{"formula": "MgO", "sg": "Fm-3m", "case": "vacancy of Mg, charge 0, spin 1, about D4h symmetry", "xc": "DD-PBE0 on HSE06 geometries", "remark": "HSE06, which gave the structure, may spread the hole too far", "net spin on all the Mg atoms [electrons]": -0.03, "net spin on all the O atoms [electrons]": 2.02}
{"formula": "Ga2O3 in the amorphous phase", "case": "O atom (bonded to 3 Ga; to 4 Ga without the defect; 3.83 Å from the defect) at an O vacancy holding one H (charge +1; as H on metal; the missing O was bonded to 3 Ga; nearest metals Ga at 1.7 Å, Ga at 1.9 Å, Ga at 2.1 Å, Ga at 3.3 Å and Ga at 3.4 Å)", "xc": "r2SCAN", "remark": "not checked against measurements; a learned potential made the glass; without the cell's charged background, about 0.2 eV higher per unit of positive charge; with the core hole its sign may differ", "initial-state O 1s binding-energy shift (relative to its element's mean in the defect-free film) [eV]": 0.56, "initial-state O 1s binding-energy shift (relative to the same atom without the defect) [eV]": 0.53}
{"formula": "dissociative electron attachment to gas-phase CH2ClI yielding H⁻ and CHClI", "xc": "r²SCAN-D4//ωB97X-D3(BJ)", "remark": "not checked against measurements", "thermochemical threshold energy at 0 K [eV]": 3.15}
{"formula": "Al2SiO5 glass", "case": "one triplet O2 molecule, at one cell's bottleneck, in a ring of 3 Al, 4 Si and 7 O atoms, centred 1.56 Å from the nearest atom of the undisturbed glass, closest contact O to O 2.28 Å, at the transition state", "xc": "r²SCAN+rVV10", "remark": "a learned potential made the glass; bonds of the glass change; the search can miss sites where the gas takes an electron or reacts", "Bader charge of the molecule [e]": -0.08, "share of the free molecule's spin that stays on it": 0.96, "bond length in the molecule [Å]": 1.228, "largest displacement of an atom of the glass [Å]": 0.85, "strain energy of the glass [eV]": 1.71}
{"formula": "P replacing Si at a (110) twin boundary in NiSi (MnP-type)", "case": "1.47 solute atoms per nm²", "xc": "r2SCAN", "shortest P-Ni distance [Å]": 2.23, "shortest P-Si distance [Å]": 2.58, "Bader charge of the P solute [e]": -0.42, "expansion normal to the boundary, relative to the clean one [Å]": 0.00}
{"formula": "Ga-substituted Al0.75Sc0.25N in the layered hexagonal phase, kept flat, with Ga at 16.7% cation-site occupancy", "case": "clamped to the wurtzite phase's (0001) plane at +1% biaxial strain, one quasi-random Al28Sc12Ga8N48 cell", "xc": "LDA", "remark": "not checked against measurements", "energy relative to the wurtzite film [meV per formula unit]": 228.9}
{"formula": "CoSi2", "sg": "Fm-3m", "case": "free-standing 3.1 nm thick (100) film, 23 atomic layers, both faces Si-terminated, 300 K, current along [001]", "xc": "RPBE on rescaled r²SCAN geometries", "remark": "not checked against measurements", "ballistic conductance per width [G₀/nm]": 31.0, "ballistic conductance per cross-sectional area [×10¹⁵ S/m²]": 0.766, "ratio to the bulk's ballistic conductance per area": 0.973, "ratio to the bulk's conductivity (at the same constant relaxation time)": 0.851}
{"formula": "Mn-doped m-HfO2 (P21/c), 6.25 cat% Mn, with 3.12% compensating O vacancies", "case": "stress-free, one quasi-random Hf30Mn2O62 cell", "xc": "LDA", "remark": "not checked against measurements", "shortest edge of the pseudocubic cell [Å]": 5.059, "middle edge of the pseudocubic cell [Å]": 5.112, "longest edge of the pseudocubic cell [Å]": 5.230}
{"formula": "amorphous In-Ga-Zn oxide (In:Ga:Zn = 10:1:1)", "case": "In atom (bonded to 5 O; 2.98 Å from the defect) at an O vacancy (charge 0; the missing O was bonded to 3 In; nearest metals In at 1.5 Å, In at 1.9 Å, In at 2.6 Å, In at 3.0 Å and In at 3.5 Å)", "xc": "LAK on r²SCAN geometries", "remark": "such values missed their lab check, which had only other elements; a learned potential made the glass", "quadrupole coupling C_Q of ¹¹⁵In [MHz]": 229}
{"formula": "Ru", "sg": "P63/mmc", "case": "Zn on Ru's site at the top of the slip by 1/3[-12-10] on (10-10)", "xc": "r2SCAN", "Bader charge of Zn (on the site nearest the fault plane) [e]": 0.32, "distance from Zn to its nearest atom (on the site nearest the fault plane) [Å]": 2.557, "Bader charge of Zn (far from the fault) [e]": 0.31, "distance from Zn to its nearest atom (far from the fault) [Å]": 2.664, "relaxation volume (far from the fault) [Å³]": 0.4}
{"formula": "dissociative electron attachment to gas-phase GeFCl2 yielding Cl⁻ and GeFCl", "xc": "CCSD(T)//ωB97X-D3(BJ)", "remark": "not checked against measurements", "thermochemical threshold energy at 0 K [eV]": -1.78}
{"formula": "m-hafnium oxide", "case": "diffusion of interstitial F, path: the lowest for long-range travel within one plane, charge -1", "xc": "HSE06", "remark": "not checked against measurements", "lowest principal value of the saddle's elastic dipole less the ground state's orientation average (positive if it expands the crystal) [eV]": 4.1, "middle principal value of the saddle's elastic dipole less the ground state's orientation average (positive if it expands the crystal) [eV]": 15.0, "highest principal value of the saddle's elastic dipole less the ground state's orientation average (positive if it expands the crystal) [eV]": 19.5}